First-principles data

SrO2 (Immm)
functional: r2SCAN
calculated density: 4.35 g/cm3
E_hull (compound itself excluded from the hull): 23 meV per atom
E_coh: 4.55 eV per atom
experiment: SrO2 (I4/mmm): density 4.78 g/cm³

Pd8Ga2Te (Imma)
functional: r2SCAN
calculated density: 10.59 g/cm3
E_hull (compound itself excluded from the hull): 8 meV per atom
E_coh: 4.16 eV per atom
total DOS at the Fermi energy: 0.30 per eV per atom

GaAcO₃ (No. 221)
functional: r2SCAN
calculated density: 9.31 g/cm3
E_hull (compound itself excluded from the hull): -42 meV per atom
E_coh: 5.91 eV per atom

Pd3Sb (Pmmn)
functional: r2SCAN
calculated density: 11.26 g/cm3
E_hull (compound itself excluded from the hull): 40 meV per atom
E_coh: 4.08 eV per atom
total DOS at the Fermi energy: 0.51 per eV per atom

Ga₇Cu₈YO₁₆ (No. 12)
functional: r2SCANh
calculated density: 6.15 g/cm3
E_hull (compound itself excluded from the hull): 47 meV per atom

TiCuTe₂ (No. 11)
functional: r2SCAN
calculated density: 6.48 g/cm3
E_coh: 3.87 eV per atom
total DOS at the Fermi energy: 0.19 per eV per atom

Ti₄HfN₄ (No. 8)
functional: r2SCAN+rVV10
calculated density: 7.22 g/cm3
E_coh: 6.89 eV per atom
total DOS at the Fermi energy: 0.466 per eV per atom

Mn2Fe7 (P-3m1)
functional: r2SCAN
calculated density: 7.39 g/cm3
E_hull (compound itself excluded from the hull): 104 meV per atom
E_coh: 4.24 eV per atom
total DOS at the Fermi energy: 0.77 per eV per atom

Ga₃Cu₃Te₄Se₂ (No. 5)
functional: r2SCAN
calculated density: 5.81 g/cm3
E_hull (compound itself excluded from the hull): 17 meV per atom
E_coh: 3.27 eV per atom

Tl2TiTeO6 (R3)
functional: r2SCAN+rVV10
calculated density: 6.81 g/cm3
E_hull (compound itself excluded from the hull): -12 meV per atom
E_coh: 4.68 eV per atom

AlCu₅ (No. 189)
functional: r2SCAN
calculated density: 8.09 g/cm3
E_hull (compound itself excluded from the hull): -2 meV per atom
E_coh: 3.98 eV per atom
total DOS at the Fermi energy: 0.27 per eV per atom

BaPbTi2O6 (Amm2)
functional: r2SCAN
calculated density: 6.82 g/cm3
E_hull (compound itself excluded from the hull): 3 meV per atom
E_coh: 6.09 eV per atom